DFT results

HSE gives polar orthorhombic Hf0.5Zr0.5O2 (space group Pca2_1) with 3.12% of the cations replaced by Sr and 3.12% by W (unstressed, one Hf15Zr15SrWO64 special quasi-random structure, single-domain, long axis labelled 1, positive 3 along the polarization relative to the fluorite parent phase) (remark: not checked against measurements) a stiffness coefficient C11 of 286 GPa, a stiffness coefficient C22 of 387 GPa, a stiffness coefficient C33 of 376 GPa, a stiffness coefficient C23 of 123 GPa, a stiffness coefficient C13 of 77 GPa and a stiffness coefficient C12 of 110 GPa.
HSE predicts that polar orthorhombic HfO2 (space group Pca2_1) with 6.25% of the cations replaced by Al and 3.12% by Mo (unstressed, one Hf29Al2MoO64 special quasi-random structure, single-domain, long axis labelled 1, positive 3 along the polarization relative to the fluorite parent phase) (remark: not checked against measurements) has a stiffness coefficient C11 of 251 GPa, a stiffness coefficient C22 of 388 GPa, a stiffness coefficient C33 of 387 GPa, a stiffness coefficient C23 of 123 GPa, a stiffness coefficient C13 of 61 GPa and a stiffness coefficient C12 of 98 GPa.
r²SCAN predicts that Sr and Ti co-doped wurtzite GaN (25% and 25% of cation sites, respectively) (no applied stress, one SQS realization with cell contents Ga24Sr12Ti12N48, uniformly poled (one domain)) (remark: not checked against measurements) has a stiffness coefficient C11 of 207 GPa, a stiffness coefficient C12 of 114 GPa, a stiffness coefficient C13 of 95 GPa, a stiffness coefficient C33 of 197 GPa and a stiffness coefficient C44 of 58 GPa.
DFT-LDA predicts that polar orthorhombic Hf0.5Zr0.5O2 (space group Pca2_1) with 9.38% of the cations replaced by La and 9.38% by V (unstressed, one Hf13Zr13La3V3O64 special quasi-random structure, single-domain, long axis labelled 1, positive 3 along the polarization relative to the fluorite parent phase) (remark: not checked against measurements) has a stiffness coefficient C11 of 218 GPa, a stiffness coefficient C22 of 308 GPa, a stiffness coefficient C33 of 345 GPa, a stiffness coefficient C23 of 119 GPa, a stiffness coefficient C13 of 86 GPa and a stiffness coefficient C12 of 80 GPa.